Simulation summary

Crystal	Symmetry	System	Functional	Remark	E_form [eV]
Hf3Si3N8	R3	neutral N vacancy (next to 3 Si), 28-atom cell, from the pure elements	r2SCAN	doubtful: it includes the strain energy of another functional's geometry	5.15